Computed values

According to PBEsol, polar o-ZrO2 with 6.25% of the cations replaced by Er and 1.56% of the O sites left vacant as compensation (clamped to the polar phase's (111) plane at +2% biaxial strain, in its own lowest orientation, one quasi-random Zr30Er2O63 cell) (remark: not checked against measurements) has a shortest edge of the pseudocubic cell of 5.106 Å, a middle edge of the pseudocubic cell of 5.130 Å and a longest edge of the pseudocubic cell of 5.302 Å.
According to r²SCAN on r²SCAN+rVV10 geometries, a surface W atom (bonded to H, O and 10 W, and to Si of the adsorbate; 1.1 Å below the adsorbate-free surface's top heavy atom) beside the adsorbed product of the step SiH3(NiPr2) → SiH3* + NiPr2* on O-covered W(110) (0.50 ML, threefold sites, 2×1) (coverage 0.88 per nm²) (remark: the product may have lower forms) has a Bader charge of W (ground state) of 0.49 e and a Bader charge of W (with the core hole, counting its charge) of -0.10 e.